triclinic C6H10Cl4N4Sn (P-1); rVV10; theoretical VBM–CBM gap 1.61 eV
rhombohedral CrNb3C3 (R3m), (0001)-plane biaxial strain: -0.75%; PET-MAD-S 1.6 (machine-learned potential); cell volume per atom 11.5 Å³/atom